Compound; Space group; Case; Theory; Remark; Result
Co5Pt3Pd2 intermetallic; P4/mmm; -; DFT-r2SCAN; -; "N(E) within ~0.4 eV of EF 0.852 states/eV per atom; spin polarisation of the electronic states near the Fermi level -66.69 %; maximum local spin moment 2.174 Bohr magnetons"
Zr4C3P; P6_3/mmc; -; vdW-DF3-opt2; -; N(E) within ~0.4 eV of EF 0.228 states/eV per atom
PtNi2Cu3Al6; Fmm2; Pb substituting for Al (next to 6 Al, 2 Cu, 4 Ni and 2 Pt), 1 in 12; DFT-r2SCAN; -; N(E) within ~0.4 eV of EF 0.240 states/eV per atom
Co7Pd4Ni5 intermetallic; Pmm2; point defect Ir_Co (site 5 of 7), Ir doping level: 14.3%; WC; -; "N(E) within ~0.4 eV of EF 1.255 states/eV per atom; spin polarisation of the electronic states near the Fermi level -59.74 %; net spin magnetic moment per cell 15.81 Bohr magnetons; maximum local spin moment 1.890 Bohr magnetons"
Ti5Ru4Ga intermetallic; P4/mmm; point defect Sn_Ga, 1 out of 4; DFT-HSE06; -; N(E) within ~0.4 eV of EF 0.380 states/eV per atom
indium bismuth telluride In2Bi2Te5; P-3m1; point defect Zn_In, 1 out of 8; rVV10; doubtful; N(E) within ~0.4 eV of EF 0.379 states/eV per atom
Y2Ir3Zn intermetallic; R-3m; neutral point defect V_Ir, calculated in a cell of 24 atoms; DFT-PBEsol; -; N(E) within ~0.4 eV of EF 0.687 states/eV per atom
strontium magnesium gold germanide SrMgAu2Ge2; C2/m; point defect Li_Au, 1 out of 8; DFT-r2SCAN; doubtful; N(E) within ~0.4 eV of EF 0.388 states/eV per atom